formula; system; functional; Wiberg bond order from Ag to the ligand's amine N
[Ag(C₂H₇NO)₂]⁺ dissolved in water; "distorted T-shaped, singlet, ligand bound by 1 alcohol OH and 2 amine N, protonated at alcohol O and coordinated alcohol O; ligand, in any protonation state: ethanolamine"; ωB97M-V/SMD//B3LYP-D4 with no outer waters; 0.28